Computed values

(001) YbIrIn5 surface (P4/mmm), outermost layer a half-occupied layer of Ir, subsurface 2 In
functional: DFT (r2SCAN)
Δz of surface Ir (positive away from the slab center): -0.86 angstrom

(010) Pr(SO4)Cl surface (P21/c), outermost layer O (out of SO2), subsurface Cl, SO (out of SO2), O, O, Pr, Pr, O, O and SO2
functional: DFT (r2SCAN)
Δz of surface O (positive away from the slab center): -0.01 angstrom

(101) K2HgO2 surface (I4/mmm), outermost layer K, subsurface O
functional: DFT (r2SCAN)
Δz of surface K (positive away from the slab center): -0.13 angstrom

(21-34) CaVO2 surface (R-3m), outermost layer CaVO2, subsurface CaVO2
functional: r²SCAN+U
Δz of surface O (positive away from the slab center): -0.10 angstrom
Δz of surface V (positive away from the slab center): -0.23 angstrom
Δz of surface Ca (positive away from the slab center): 0.06 angstrom

Li2O (Pnma), (001) surface, ending in Li over O
functional: DFT (r2SCAN)
Δz of surface Li (positive away from the slab center): 0.03 angstrom

(010) cation-ordered orthorhombic ZnTiN2 surface, outermost layer ZnTiN2, subsurface ZnTiN2, pattern: 1 of 2 that end so
functional: DFT (r2SCAN)
Δz of surface N (positive away from the slab center): -0.03 angstrom
Δz of surface Ti (positive away from the slab center): 0.01 angstrom
Δz of surface Zn (positive away from the slab center): -0.31 angstrom

(0001) KZnAs surface (P63/mmc), outermost layer a half-occupied layer of K, subsurface ZnAs
functional: r²SCAN+rVV10
remark: The ionisation energy lies outside the usual range, so it may be wrong
Δz of surface K (positive away from the slab center): -0.31 angstrom

(111) SrZrF6 surface (Cmme), outermost layer F, subsurface F and ZrF
functional: DFT (r2SCAN)
Δz of surface F (positive away from the slab center): 0.23 angstrom

(112) Nb4RhIr3 surface (Pmmm), outermost layer Nb4RhIr3, subsurface Nb4RhIr3
functional: DFT (r2SCAN)
Δz of surface Ir (positive away from the slab center): -0.18 angstrom
Δz of surface Nb (positive away from the slab center): 0.08 angstrom
Δz of surface Rh (positive away from the slab center): -0.13 angstrom

BaY4Si5O17 (P21/m), (010) surface, ending in half a plane of O over O and Y
functional: DFT (r2SCAN)
Δz of surface O (positive away from the slab center): -1.03 angstrom

(001) LaYCuSi3 surface (Fmmm), outermost layer a half-occupied layer of La, subsurface 2 Si
functional: DFT (r2SCAN)
Δz of surface La (positive away from the slab center): -0.12 angstrom

(10-1) KZn(BH4)Cl2 surface (P21/m), outermost layer Cl, subsurface H and ZnBH2
functional: DFT (r2SCAN)
Δz of surface Cl (positive away from the slab center): -0.24 angstrom

CsCrP2O7 (P21/c), (110) surface, ending in O over CsO and Cs
functional: r²SCAN+U
Δz of surface O (positive away from the slab center): 0.00 angstrom

(210) VIrSi surface (Pnma), outermost layer Si, subsurface V
functional: DFT (r2SCAN)
Δz of surface Si (positive away from the slab center): -0.05 angstrom

(110) Co3ZnGa2 surface (P4/mmm), outermost layer Co3ZnGa2, subsurface Co3ZnGa2
functional: DFT (r2SCAN)
Δz of surface Zn (positive away from the slab center): 0.09 angstrom
Δz of surface Ga (positive away from the slab center): 0.17 angstrom
Δz of surface Co (positive away from the slab center): -0.05 angstrom

(011) La5V3O7Se6 surface (Pmmn), outermost layer OSe, subsurface La
functional: DFT (r2SCAN)
Δz of surface O (positive away from the slab center): -0.18 angstrom
Δz of surface Se (positive away from the slab center): 0.13 angstrom

(100) Sc8CoNi2 surface (C2/m), outermost layer a half-occupied layer of Co, subsurface Sc
functional: DFT (r2SCAN)
Δz of surface Co (positive away from the slab center): -1.31 angstrom

(101) RuSb surface (Pnma), outermost layer Sb, subsurface Ru2Sb
functional: DFT (r2SCAN)
Δz of surface Sb (positive away from the slab center): -0.08 angstrom

(31-3) CrAsS4 surface (C2/m), outermost layer S (out of CrAsS4), subsurface CrAsS3 (out of CrAsS4) and CrAsS4
functional: r²SCAN+rVV10
Δz of surface S (positive away from the slab center): -0.95 angstrom

(001) Ta2V2C3 surface (C2/m), outermost layer V, subsurface C
functional: DFT (r2SCAN)
Δz of surface V (positive away from the slab center): -0.13 angstrom

(21-34) LuBi3O6 surface (R-3), outermost layer O, subsurface O and Bi2O
functional: DFT (r2SCAN)
Δz of surface O (positive away from the slab center): -0.91 angstrom

(0001) Gd6MoO12 surface (R-3), outermost layer 3 O, subsurface 3 O and 3 Gd
functional: DFT (r2SCAN)
Δz of surface O (positive away from the slab center): -0.11 angstrom

(010) BaCoP2O7 surface (P-1), outermost layer CoO2, subsurface O
functional: r²SCAN+U
Δz of surface O (positive away from the slab center): -0.09 angstrom
Δz of surface Co (positive away from the slab center): -0.39 angstrom

Zr2CuSb3 (P-4m2), (100) surface, ending in half a plane of ZrSb2 over ZrCuSb
functional: DFT (r2SCAN)
Δz of surface Zr (positive away from the slab center): -1.04 angstrom

Ba2LaTaO6 (C2/m), (111) surface, ending in O over O and O
functional: DFT (r2SCAN)
Δz of surface O (positive away from the slab center): -0.45 angstrom

(110) stannite Cu2HgGeS4 surface (I-42m), outermost layer a half-occupied layer of Cu, subsurface S
functional: DFT (r2SCAN)
Δz of surface Cu (positive away from the slab center): -0.70 angstrom

Sr2CaMg (P4mm), (100) surface, ending in half a plane of SrCa over SrMg
functional: DFT (r2SCAN)
Δz of surface Sr (positive away from the slab center): -0.10 angstrom
Δz of surface Ca (positive away from the slab center): -0.20 angstrom

CaCuAs (P63/mmc), (10-11) surface, ending in half a plane of Ca over Cu
functional: DFT (r2SCAN)
Δz of surface Ca (positive away from the slab center): -0.39 angstrom

(010) Au4Ga surface (Cmmm), outermost layer 2 Au, subsurface Ga
functional: DFT (r2SCAN)
Δz of surface Au (positive away from the slab center): -0.04 angstrom

(001) Ba4Sn2O surface (P21/m), outermost layer 2 Ba, subsurface Sn
functional: DFT (r2SCAN)
Δz of surface Ba (positive away from the slab center): -0.10 angstrom

(001) ordered Mg0.5Zn0.5Se surface (P-4m2), outermost layer a half-occupied layer of Zn, subsurface Se
functional: r²SCAN+rVV10
Δz of surface Zn (positive away from the slab center): -1.21 angstrom

CsOH·3H2O (P21/c), (001) surface, ending in CsH over O
functional: r²SCAN+rVV10
Δz of surface Cs (positive away from the slab center): -0.46 angstrom
Δz of surface H (positive away from the slab center): 0.03 angstrom